Crystal & Symmetry & System & measured & Theory & Remark & Enthalpy of formation [eV atom⁻¹] \\
\hline
Gd$_{6}$WO$_{12}$ & R$\bar{3}$, rhombohedral & - & Gd6WO12 (phase not stated): formation enthalpy = -6410.3 kJ/mol (298 K) & DFT (r2SCAN) & - & -3.52 \\
Ga$_{4}$TiO$_{8}$ & C2/m, monoclinic & - & - & DFT (r2SCAN) & - & -2.37 \\
columbite-type NiV$_{2}$O$_{6}$ & - & - & - & r2SCAN+U & - & -2.10 \\
Hf0.952Pt0.048Se2 & P-3m1 & random alloy & - & r2SCAN+rVV10 & - & -1.48 \\
ZrTe$_{2}$Br$_{2}$ & C2/m, monoclinic & - & - & r2SCAN+rVV10 & - & -1.10 \\
CaMo0.75Mn0.25O3 & Pnma & random alloy & - & r2SCAN+U & - & -2.63 \\
AuBO3 & P21/c & - & - & r2SCAN+rVV10 & - & -1.29 \\
Sn$_{4}$Te$_{5}$ & P$\bar{3}$m1, trigonal & - & - & r2SCAN+rVV10 & - & -0.26 \\
V$_{0.062}$Cd$_{0.938}$S & P6$_{3}$mc, hexagonal & disordered solid solution & - & r2SCAN+rVV10 & - & -0.78 \\
Ag$_{0.033}$Be$_{0.967}$Se & F$\bar{4}$3m, cubic & disordered solid solution & - & DFT (r2SCAN) & Its Ag was calculated without spin, though such an ion may have a moment. In our three tests the state with spin was the lower, so these values may be a wrong state's & -0.89 \\
MnVBr4 & P2/m & - & - & r2SCAN+U+rVV10 & - & -1.23 \\
Ti$_{0.238}$Zr$_{0.762}$Te$_{2}$ & P$\bar{3}$m1, trigonal & disordered solid solution & - & r2SCAN+rVV10 & - & -0.99 \\
SrZnSi & P63/mmc & - & - & DFT (r2SCAN) & - & -0.52 \\
Cs$_{2}$Ac$_{2}$ZrSe$_{6}$ & C2/m, monoclinic & - & - & r2SCAN+rVV10 & - & -1.92 \\
C$_{8}$H$_{6}$Cl$_{2}$Cu$_{2}$N$_{4}$ & P2$_{1}$/c, monoclinic & - & - & r2SCAN+rVV10 & - & -0.03 \\
SrY$_{0.5}$In$_{1.5}$O$_{4}$ & Pnma, orthorhombic & disordered solid solution & - & DFT (r2SCAN) & - & -2.58 \\
MgHg$_{2}$CdS$_{4}$ & I$\bar{4}$2m, tetragonal & - & - & r2SCAN+rVV10 & - & -0.70 \\
Sr$_{0.25}$Ca$_{0.75}$SnO$_{3}$ & Pnma, orthorhombic & disordered solid solution & - & DFT (r2SCAN) & - & -2.49 \\
Zr$_{0.5}$Nb$_{0.5}$C & Fm$\bar{3}$m, cubic & disordered solid solution & - & DFT (r2SCAN) & - & -0.83 \\
NiSnO3 & R3c & - & - & r2SCAN+U & - & -1.65 \\
Ca$_{1.875}$Sr$_{1.125}$SiO & Pnma, orthorhombic & disordered solid solution & - & r2SCAN+rVV10 & The cell didn't keep the structure that is given, since the atoms of one kind of site moved 0.30 Å together, so its values are those of a distorted form & -1.60 \\
BaSrNiCu & R3m & - & - & r2SCAN+rVV10 & - & 0.01 \\
GdGa$_{0.375}$Al$_{0.625}$O$_{3}$ & Pnma, orthorhombic & disordered solid solution & - & DFT (r2SCAN) & - & -3.33 \\
Eu$_{0.5}$Bi$_{0.5}$VO$_{4}$ & I4$_{1}$/amd, tetragonal & disordered solid solution & - & DFT (r2SCAN) & - & -2.55 \\